Calculations on a-LaSiON (38.9 at.% La, 4.8 at.% Si, 32.6 at.% O and 23.6 at.% N) with r2SCAN+rVV10 (remark: a learned potential made the glass) yield a density of 6.007 g/cm³, a Young's modulus of 75.0 GPa, a mean coordination of the cations of 5.67, a mean bond length of 2.430 Å and a formation energy of -2.64 eV/atom.

Calculations on a-ITZO (In:Sn:Zn = 63:30:7) with r2SCAN+rVV10 (remark: a learned potential made the glass) yield a density of 6.762 g/cm³, a Young's modulus of 123 GPa, a mean coordination of the cations of 5.68, a mean bond length of 2.125 Å and a formation energy of -1.77 eV/atom.

Calculations on amorphous hafnium zirconium aluminum oxide (Hf0.41Zr0.39Al0.2O1.9) with r2SCAN+rVV10 (remark: a learned potential made the glass) yield a density of 6.859 g/cm³, a Young's modulus of 132 GPa, a mean coordination of the cations of 6.11, a mean bond length of 2.071 Å and a formation energy of -3.59 eV/atom.

With a learned potential, we obtain for a-S-As (44 at.% As, balance S) a density of 3.063 g/cm³, a number density of 36.22 atoms/nm³ and a mean coordination of 2.442.

With r2SCAN+rVV10, we obtain for amorphous hafnium yttrium lanthanum oxide (Hf0.51Y0.35La0.14O1.755) (remark: a learned potential made the glass) a density of 7.410 g/cm³, a Young's modulus of 116 GPa, a mean coordination of the cations of 6.34, a mean bond length of 2.229 Å and a formation energy of -3.78 eV/atom.

With r2SCAN+rVV10, we obtain for amorphous La70Hf30 oxide (remark: a learned potential made the glass) a density of 7.109 g/cm³, a Young's modulus of 91.9 GPa, a mean coordination of the cations of 6.54, a mean bond length of 2.371 Å and a formation energy of -3.73 eV/atom.

With a learned potential, we obtain for a-MgSiON (21.2 at.% Mg, 21.2 at.% Si, 45.5 at.% O and 12.1 at.% N) a density of 2.766 g/cm³, a number density of 82.96 atoms/nm³ and a mean coordination of the cations of 4.397.

With r2SCAN+rVV10, we obtain for amorphous silicon magnesium oxide (Si0.89Mg0.11O1.89) (remark: a learned potential made the glass) a density of 2.314 g/cm³, a Young's modulus of 72.0 GPa, a mean coordination of the cations of 4.03, a mean bond length of 1.664 Å and a formation energy of -2.96 eV/atom.

Calculations on amorphous tin aluminum gallium oxide (Sn0.51Al0.3Ga0.19O1.755) with r2SCAN+rVV10 (remark: a learned potential made the glass) yield a density of 5.564 g/cm³, a Young's modulus of 143 GPa, a mean coordination of the cations of 5.34, a mean bond length of 1.974 Å and a formation energy of -2.18 eV/atom.

With r2SCAN+rVV10, we obtain for amorphous silicon calcium aluminum oxide (Si0.54Ca0.35Al0.11O1.595) (remark: a learned potential made the glass) a density of 2.714 g/cm³, a Young's modulus of 75.1 GPa, a mean coordination of the cations of 4.76, a mean bond length of 1.990 Å and a formation energy of -3.16 eV/atom.

Calculations on a-Te-As-Ge-Sb (17 at.% As, 15 at.% Ge and 5 at.% Sb, balance Te) with r2SCAN+rVV10 (remark: a learned potential made the glass) yield a density of 5.420 g/cm³, a Young's modulus of 21.7 GPa, a mean coordination of 2.60, a mean bond length of 2.680 Å and a formation energy of 0.0671 eV/atom.

With r2SCAN+rVV10, we obtain for amorphous tantalum tellurium oxide (Ta0.17Te0.83O2.085) (remark: a learned potential made the glass) a density of 5.951 g/cm³, a Young's modulus of 53.7 GPa, a mean coordination of the cations of 4.38, a mean bond length of 1.966 Å and a formation energy of -1.48 eV/atom.